Calculated properties

| Compound | Symmetry | Case | Theory | Remark | Result |
|---|---|---|---|---|---|
| C | Fd-3m | B–Al complex (BC–AlC), charge +1, spin 1/2, about Cs symmetry, nucleus: C with 3 C at 1.50 Å and 1 Al at 1.84 Å, with the most spin | DD-PBE0 on HSE06 geometries | probably depends on the cell's size | isotropic ¹³C hyperfine coupling a 25.5 MHz; axial ¹³C hyperfine coupling b (A∥ = a + 2b) 26.6 MHz; net spin on the atom (in its Voronoi cell) 0.213 electrons |
| beta-SiC | - | Au substituting for Si (AuSi), 3C polytype, charge +1, spin 1, about C1 symmetry, nucleus: C with 3 Si at 1.86 to 1.89 Å and 1 Au at 2.11 Å, 3.46 Å from the atom with the most spin | HSE06 hybrid DFT | the ground state is unsure | isotropic ¹³C hyperfine coupling a 15.7 MHz; axial ¹³C hyperfine coupling b (A∥ = a + 2b) 15.1 MHz; net spin on the atom (in its Voronoi cell) 0.342 electrons; net s spin on the atom (in its PAW sphere) 0.010 electrons; net p spin on the atom (in its PAW sphere) 0.183 electrons |